Computed values

Ti4Co2AgIn4 [P2/m] (-2.4% biaxial strain in the (001) plane) was studied in GGA-PBEsol (remark: doubtful: the average over energy may be far from the value at the Fermi level itself, and can even change the other way), where its density of states within about 0.4 eV of the Fermi level equals 0.727 states/eV per atom.
Within GGA-PBEsol, CrRh12Zn3 [P4/mmm] (on the lattice of CrPt12Zn3) is found to have a density of states within about 0.4 eV of the Fermi level of 1.231 states/eV per atom, a spin polarisation near the Fermi level of 6.75 % and a largest spin moment on one atom of 1.645 μB.
Within r²SCAN-L, CuInSn [P4_2/mmc] is found to have a density of states within about 0.4 eV of the Fermi level of 0.340 states/eV per atom.
Al8AsN2P4Sb [Amm2] (uniaxially strained by -2.25% along [001], zero transverse strain) was studied in GGA-PBEsol, where its density of states within about 0.4 eV of the Fermi level equals 0.075 states/eV per atom, its energy relative to the unstrained cell equals 3.467 meV/atom and its uniaxial stress, positive in tension equals -2.636 GPa.
W2Mo4AlGa [P-1] (P-1 order) was studied in N12, where its density of states within about 0.4 eV of the Fermi level equals 0.454 states/eV per atom.
BaMoSe3W2 [P2_1/m] was studied in r²SCAN, where its density of states within about 0.4 eV of the Fermi level equals 0.388 states/eV per atom.
Within rev-vdW-DF2, Hf2Se10Sn3 [C2/m] (+1.5% (001) biaxial strain) is found to have a density of states within about 0.4 eV of the Fermi level of 0.333 states/eV per atom, an energy relative to the unstrained cell of 2.345 meV/atom and a mean in-plane stress, positive in tension of 0.978 GPa.
Within r²SCAN, C2SiTa [P3m1] (-0.8% (0001) biaxial strain) is found to have a density of states within about 0.4 eV of the Fermi level of 0.306 states/eV per atom, an energy relative to the unstrained cell of 2.250 meV/atom and a mean in-plane stress, positive in tension of -3.617 GPa.
Cd3SeTe5Zn3 [P2/m] (under 3 GPa pressure) was studied in GGA-PBEsol, where its density of states within about 0.4 eV of the Fermi level equals 0.367 states/eV per atom.
VSiC2 [P3m1] was studied in r²SCAN, where its density of states within about 0.4 eV of the Fermi level equals 0.354 states/eV per atom.
Within HSE, In8O8Te3S [P4/mmm] is found to have a density of states within about 0.4 eV of the Fermi level of 0.129 states/eV per atom.
BaFe4InO7 [F-43m] was studied in rMS-RPBEl (remark: not the ground state), where its density of states within about 0.4 eV of the Fermi level equals 0.520 states/eV per atom, its spin polarisation near the Fermi level equals -99.44 % and its largest spin moment on one atom equals 3.703 μB.
Within LDA (VWN), Nb2ReS8Ta [P-6m2] is found to have a density of states within about 0.4 eV of the Fermi level of 0.638 states/eV per atom.
Mo2Se5Te3VW [Pm] (under 4.5 GPa pressure) was studied in optB88-vdW (remark: doubtful: the average over energy may be far from the value at the Fermi level itself, and can even change the other way), where its density of states within about 0.4 eV of the Fermi level equals 0.366 states/eV per atom.
Within vdW-DF2, CoFe3N4 [Pc] is found to have a density of states within about 0.4 eV of the Fermi level of 0.601 states/eV per atom.
Within BEEF-vdW, CrMoN4W2 [P-6] is found to have a density of states within about 0.4 eV of the Fermi level of 0.530 states/eV per atom, a spin polarisation near the Fermi level of 26.80 % and a largest spin moment on one atom of 1.181 μB.
Ni4In3Sn3 [P2/c] was studied in r²SCAN, where its density of states within about 0.4 eV of the Fermi level equals 0.385 states/eV per atom.
Ca2Ga4LaSi4Y [C2/m] was studied in SOGGA11, where its density of states within about 0.4 eV of the Fermi level equals 0.357 states/eV per atom.
Hf3N6Sc2Y [C2/m] (+3% (010) biaxial strain) was studied in BEEF-vdW, where its density of states within about 0.4 eV of the Fermi level equals 0.262 states/eV per atom.
AuC4P3 [Ima2] was studied in PBEsol+D3(BJ), where its density of states within about 0.4 eV of the Fermi level equals 0.126 states/eV per atom.
ordered VPtSe3.5Te0.5 [P3m1] (ferromagnetic order) was studied in vdW-DF2, where its density of states within about 0.4 eV of the Fermi level equals 0.493 states/eV per atom, its spin polarisation near the Fermi level equals 70.82 % and its largest spin moment on one atom equals 1.440 μB.
Ni12AlP3 [P4/mmm] (at 6 GPa) was studied in r²SCAN+rVV10, where its density of states within about 0.4 eV of the Fermi level equals 0.698 states/eV per atom.
MoTa6W5 [Immm] was studied in r²SCAN+rVV10, where its density of states within about 0.4 eV of the Fermi level equals 0.729 states/eV per atom.
Au2H8Sn [P-1] (uniaxial strain ∥ [100]: +1.6%) was studied in rev-vdW-DF2 (remark: doubtful: the average over energy may be far from the value at the Fermi level itself, and can even change the other way), where its density of states within about 0.4 eV of the Fermi level equals 0.057 states/eV per atom.
Within DFT-LDA, O12Ru7Si2 [C2/c] (keeping the Fe7Si2O12 lattice) is found to have a density of states within about 0.4 eV of the Fermi level of 0.713 states/eV per atom and a largest spin moment on one atom of 0.003 μB.
Within AM05, Zr2Ti5C3N4 [R3m] (+2.4% biaxial strain in the (0001) plane) is found to have a density of states within about 0.4 eV of the Fermi level of 0.330 states/eV per atom.
Within SCAN+rVV10, BaFeLaMg2 [Imma] (chemically ordered, Imma) is found to have a density of states within about 0.4 eV of the Fermi level of 0.714 states/eV per atom.
CrRu2ZnHg [Pmmn] was studied in optB86b-vdW, where its density of states within about 0.4 eV of the Fermi level equals 0.865 states/eV per atom.
Cr3Hf2N6Nb [P3m1] (under 5 GPa pressure) was studied in HSE, where its density of states within about 0.4 eV of the Fermi level equals 0.167 states/eV per atom, its spin polarisation near the Fermi level equals -34.94 % and its largest spin moment on one atom equals 2.664 μB.
Within HSE12s, Au3Co3Sn2 [Pm] is found to have a density of states within about 0.4 eV of the Fermi level of 0.248 states/eV per atom and a largest spin moment on one atom of 1.991 μB.
MnW5 [Cmmm] (no spin) was studied in TM, where its density of states within about 0.4 eV of the Fermi level equals 0.831 states/eV per atom.
Within GGA-PBEsol, AlSn3Y12 [P4/mmm] (shear strain of +3.38% between the [110] and [001] directions) is found to have a density of states within about 0.4 eV of the Fermi level of 1.191 states/eV per atom, an energy relative to the unstrained cell of 3.700 meV/atom and a shear stress of 1.308 GPa.